Crystal	Method	Remark	Result
Pm-3m LuMg(110) on P63mc GaN(11-20)	r2SCAN+rVV10	-	minimum interfacial distance 2.18 Å; interface dipole Δ -0.45 eV
Fm-3m PbSe(110) on an Ia-3d Gd₃Ga₅O₁₂(110) substrate	r2SCAN+rVV10 with HSE06 band edges	4f levels left out	valence band offset of PbSe with respect to Gd₃Ga₅O₁₂ 2.87 eV